Task: estimate the r2SCAN result for an oxygen vacancy near the a-Al2O3/β-Ga2O3(-201) interface (0.7 Å into the amorphous Al2O3 from interface 2) (remark: one site in one model; a metastable level in HSE06; the same calculation in HSE06 missed its lab check).
Answer: (+1/0) trap energy level above the β-Ga2O3 valence band (E_T − E_V) 2.83 eV

Task: estimate the TASK result for the oxygen vacancy with added NH near the interface of amorphous SiO2 on β-Ga2O3(-201) (1.0 Å into the β-Ga2O3 from interface 1) (remark: one site in one model; a metastable level in HSE06; the passivant doesn't stay bonded at the defect; the same calculation in HSE06 missed its lab check).
Answer: (+4/+3) trap energy level above the β-Ga2O3 valence band (E_T − E_V) 0.00 eV, (+3/+2) trap energy level above the β-Ga2O3 valence band (E_T − E_V) 0.66 eV and (+1/0) trap energy level above the β-Ga2O3 valence band (E_T − E_V) 0.45 eV